We ran GGA-PBE on CaCu2O2 (space group I41/amd) (+0.75% shear strain between [110] and [001]) (remark: doubtful: the cell may not be fully relaxed) and found that its minimum first-shell coordination distance d_min of Ca is 2.270 angstrom and its maximum first-shell Ca–neighbour separation r_max is 2.270 angstrom.